Computed values

crystal & space group & system & functional & remark & result \\
\hline
InTeS2(10-10) surface & R-3m & 6.5 Å thick & r²SCAN & doubtful & density of states within about 0.2 eV of the Fermi level 0.276 states/eV per atom \\
Ge5Si2C & Cmm2 & - & GGA-PBEsol & - & volume 18.9 Å³/atom \\
Hf5ZrN6 & Cm & neutral C at an interstitial site, 36-atom host supercell & r²SCAN & - & density of states within about 0.4 eV of the Fermi level 0.231 states/eV per atom \\
Fe13Ir3 & P4/mmm & - & PBEsol+DMFT & - & largest lasting moment of a d shell in the paramagnet 2.331 μB; largest instantaneous moment of a d shell 2.640 μB \\
Ga4NP2Sb & P3m1 & - & HSE & doubtful: it includes the strain energy of another functional's geometry & formation energy -0.14 eV/atom \\
PbFe2P4O14 & P-1 & neutral O vacancy (site 5 of 7), 42-atom host supercell & DD-RSH-CAM & not the ground state & calculated widest gap near the Fermi level 4.783 eV; calculated gap between filled and empty levels 4.783 eV; net spin moment of the cell 20 μB; largest spin moment on one atom 4.452 μB \\
Na5AuBr2Cl2 & C2/m & - & GGA-PBEsol & - & formation energy -1.37 eV/atom \\
Hg3STe2(010) surface & Imm2 & 20.1 Å thick & HSE & - & calculated smallest direct gap 0.512 eV \\
Ru3Rh3Co2 & R-3m & (11-20) surface, 6.6 Å film & r²SCAN & - & net magnetic moment 0.71 μB/atom \\
La2RuFeSi4 & Amm2 & - & GGA-PBEsol & - & bulk modulus 121 GPa \\
Y2IrNi(010) surface & P21/m & 8.1 Å thick & TM & - & density of states within about 0.2 eV of the Fermi level 0.687 states/eV per atom \\
Lu2Ir2O7 & Fd-3m & O-site P (next to 4 Lu), 1/28 substitution & r2SCAN+D3(BJ) & - & substitution energy 9.31 eV \\
Sn3O4 & P21/c & As substituting for O (site 1 of 2), 1 in 16 & LDA & doubtful: it includes the strain energy of another functional's geometry & substitution energy 5.57 eV \\
SrCaGeO4 & Cmcm & - & r²SCAN & - & volume 12.4 Å³/atom \\
Pt2Pd7 & P-62m & (10-10) surface, 19.7 Å film & HISS & - & density of states within about 0.2 eV of the Fermi level 1.007 states/eV per atom \\
WVO4(010) surface & Pmn21 & 9.4 Å thick & HSE12s & - & calculated band gap 0.00 eV \\